First-principles data

DFT (PBEsol) gives a copper-for-gallium substitution (CuGa) in GaSb (charge state -2) (remark: the host's gap nearly or wholly closes in this functional) a direction-independent on-site spring constant k of copper of 6.6 eV/Å².